First-principles data

At the DFT (PBEsol) level, the CrNb4Si3(211) surface (I4/mcm, #140) (without spin polarization) shows an E_surf of 2.73 J/m^2.
At the r2SCAN meta-GGA level, Bi6O12Sn (R-3, #148) (remark: the magnetic order is undecided) shows a net magnetic moment μ of 0.10 μB/atom.
At the HSE06 hybrid DFT level, As4BeHgSn2 (I-42m, #121) (temperature: 300) (remark: k-mesh untested) shows a κ_L along the highest-κ_L direction (BTE, HSE06, 300 K) of 8.05 W/(m K), a κ_L,avg (300 K, isotopically pure, BTE, HSE06) of 7.38 W/(m K), an a-axis lattice thermal conductivity at room temperature (BTE, HSE06) of 8.05 W/(m K), a lattice thermal conductivity along the b axis at room temperature from the Boltzmann transport equation with HSE06 of 8.05 W/(m K) and a κ_L,c (300 K, BTE, HSE06) of 5.42 W/(m K).
At the r2SCAN meta-GGA level, the Co2FeSc(01-18) surface (R-3m, #166) shows an E_surf of 2.24 J/m^2.
According to r2SCAN meta-GGA, IrO6Sr2Zn (I4/m, #87) has an average volume per atom of 12.3 Å³/atom.
At the r2SCAN+rVV10 level, the (221) surface of Cs2HgAsI6 (Fm-3m) shows an E_surf of 0.21 J/m^2.
At the DD-RSH-CAM with spin-orbit coupling level, As2CaHfO8 (C2/m, #12) shows a calculated electronic band gap of 7.71 eV.
According to r2SCAN meta-GGA, TiNb2C2 (R-3m) has a D_calc of 6.83 g/cm^3, an energy relative to competing phases of -13 meV/atom, an atomisation energy per atom of 7.31 eV/atom and a total DOS at the Fermi energy of 0.23 per eV per atom.
According to HSE06 hybrid DFT, Ge2O6Zr (P-31m, #162) has an electron Fermi-surface complexity factor calculated with the HSE06 hybrid functional of 6.8, an effective mass m* of electrons along the axis of smallest mass from the HSE06 hybrid functional of 0.95 mₑ, a m_e* (HSE06, heaviest direction) of 1.23 mₑ, a smallest HSE06-calculated vertical energy difference between the electron band and the next band near the CB edge of 0.03 eV, an assured electron complexity factor (HSE06) of 4.1 and an assured HSE06 electron DOS effective mass of 2.74 mₑ.
According to r2SCAN meta-GGA, B4NbV (P6/mmm, #191) has a phonon-limited resistivity at room temperature along the most conductive direction (r2SCAN, with any spin-orbit correction) of 10.10 uOhm cm.
At the Meep, on r2SCAN+U with the gap of HSE06 level, crichtonite-type BaMn3O38Ti18 shows an extinction ratio of the wire grid at 365 nm of 2.5 dB and a TM transmittance of the wire-grid polarizer at 365 nm of 91 %.
At the r2SCAN+DMFT at 600 K with no U on the anions, paramagnetic, at long wavelengths level, schafarzikite-type NiO4Sb2 shows a long-wavelength refractive index from DMFT of 2.203.
According to r2SCAN meta-GGA, the BiTi6Tl(210) surface (Pm-3, #200) has a vacuum work function of 3.88 eV.
According to r2SCAN with independent particles and HSE06's gap, at 589 nm, ordered Ba0.4Sr0.4Ca0.2TiO3 (Pm, #6) has a double refraction at 589 nm (if that is longer than the direct-gap wavelength) of 0.054 and an index of refraction at λ = 589 nm (if hν is below the direct bandgap) of 2.26.
According to r2SCAN+rVV10, the AsGe2Te6(021) surface (C2/c, #15) (remark: perhaps lowered by a distortion) has an E_surf of 0.35 J/m^2.
According to r2SCAN meta-GGA, CdS3Zn2 (Cc, #9) has a formation enthalpy of -0.92 eV/atom.